First-principles data

Crystal, Case, Functional, Remark, "ΔE_seg,FS from substitutional bulk Mo, minimum-energy site on either fracture surface, negative if bound [eV]"
La at the Σ3 (111)[1-10] symmetric tilt grain boundary of bcc Mo, one solute atom per 0.69 nm², r²SCAN, not checked against measurements, -5.44